First-principles data

| crystal | case | theory | remark | result |
|---|---|---|---|---|
| hydroxylated hexagonal La2O3(0001) surface with 10.0 OH/nm² | reaction O-La(iPrCp)2* + H2O → O-La(iPrCp)(OH)* + iPrCpH (co-reactant's ligand exchange; following O-H* + La(iPrCp)3 → O-La(iPrCp)2* + iPrCpH; the grafted La is bonded to one O and two OH of the surface), surface cell area 1.20 nm² | transition-state theory on ωB97M-V//r2SCAN+rVV10 | r2SCAN+rVV10 missed its lab check on barriers; the barrier may be largely the molecule's release from another site; the products lie above the transition state | log10 of the rate constant of crossing the barrier in s⁻¹ (from the adsorbed state, 300 °C) 5.3; log10 of the rate constant of crossing the barrier in s⁻¹ (from the adsorbed state, 400 °C) 6.4 |
| dissociation step *Ti(CH3)Cl2 → *TiCl2 + *CH3 on the (0001) facet of Ti5Si3 terminated by both Si and Ti | - | harmonic transition-state theory on RPBE//rev-vdW-DF2 | the program warned about an electronic state | log10 of the forward rate constant in s⁻¹ (200 °C) 4.7; log10 of the forward rate constant in s⁻¹ (300 °C) 6.0; log10 of the forward rate constant in s⁻¹ (400 °C) 6.9; log10 of the backward rate constant in s⁻¹ (300 °C, per site at unit coverages) 2.5 |
| a-InGaZnO (In:Ga:Zn = 1:3:6) | O atom (bonded to 4 Zn; 3.30 Å from the defect) at an O vacancy (charge 0; the missing O was bonded to 1 Ga and 3 Zn; nearest metals Zn at 1.7 Å, Zn at 1.7 Å, Zn at 1.9 Å, Ga at 2.1 Å and Ga at 3.3 Å) | r2SCAN meta-GGA | such values missed their lab check; a learned potential made the glass; the sign means little, as η is near 1 | quadrupole coupling C_Q of ¹⁷O -2.35 MHz; field-gradient asymmetry η 0.99 |
| bare (100) facet of TiN | band of the Ti-O stretch of O bonded to Mo and Ti (the lower in wavenumber of 2 such; one mode per cell) at the reacting site after the step MoO2Cl2 → MoO2Cl* + Cl*, 1.2 nm² supercell | DFT (PBEsol) | such values missed their lab check in r2SCAN+rVV10; the product may have lower forms | harmonic wavenumber 357 cm-1 |